Calculated properties

Crystal  Case  Method  Remark  Harmonic wavenumber [cm-1]
4H-SiC  Al at the Si position complexed with C on the Si site, 4H polytype, charge -1, C1 symmetry, local vibrational mode: the 2nd highest of 3, in a phonon gap  PBEsol at r²SCAN's lattice  its lab check passed, but had no case like this  702